formula	symmetry	system	method	remark	result
CoNiCu3Al5	P4mm	(110) facet, d_slab = 6.2 Å	r²SCAN	doubtful	average DOS within approximately ±0.2 eV of the Fermi level 0.297 states/eV per atom; spin polarization around the Fermi energy -4.77 %
Zr4NiGa	P4/mcc	(101) surface, 8.2 Å film	PBEsol	-	average DOS within approximately ±0.2 eV of the Fermi level 1.086 states/eV per atom